DFT results

| Crystal | System | Functional | Remark | E_seg relative to a substitutional site in bulk Rh (negative if bound) [eV] |
|---|---|---|---|---|
| P at the Σ9 symmetric tilt grain boundary with [1-10] tilt axis and (221) habit plane in fcc Rh | lowest-energy interstitial site, one solute atom per 0.87 nm² | r2SCAN meta-GGA | this method missed its lab check | -1.75 |